First-principles data

HSE06 (relaxed in HSE06) gives self-trapped holes (a peroxide at charge +2) in amorphous In-Ga-Zn oxide (In:Ga:Zn = 1:4:1) (remark: a learned potential made the glass; not checked against measurements, and a related check on crystals missed) a standard deviation over sites at the top of the valence band of the effective correlation energy U of 0.43 eV.

HSE06 (relaxed in HSE06) gives a peroxide O-O dimer (self-trapped holes, defect charge +2) in amorphous In-Ga-O (2:1 In:Ga) (remark: a learned potential made the glass; not checked against measurements, and a related check on crystals missed) a standard deviation over sites at the top of the valence band of the effective correlation energy U of 0.18 eV.

HSE06 (relaxed in HSE06) gives self-trapped holes (a peroxide at charge +2) in amorphous In-Ga-Zn oxide (In:Ga:Zn = 10:1:1) (remark: a learned potential made the glass; not checked against measurements, and a related check on crystals missed) a standard deviation over sites at the top of the valence band of the effective correlation energy U of 0.15 eV.

HSE06 (relaxed in HSE06) predicts that a self-trapped hole center in the peroxide configuration (q = +2) in a low-density (5.24 g/cm³) a-InGaZnO$_{4}$ model (remark: a learned potential made the glass; not checked against measurements, and a related check on crystals missed) has a standard deviation over sites at the top of the valence band of the effective correlation energy U of 0.43 eV.